Calculations on AlCl3 on clean Si0.5Ge0.5(100), p(2×2) reconstruction with asymmetric (buckled) dimers (molecularly adsorbed at 0.82 per nm²) with r²SCAN+rVV10 (remark: one random arrangement of the alloy) yield a minimum Al-Ge distance between adsorbate Al and surface Ge of 2.47 angstrom, a minimum Cl-Si distance between adsorbate Cl and surface Si of 2.27 angstrom and a largest change in Al-Cl bond length on adsorption of 0.297 angstrom.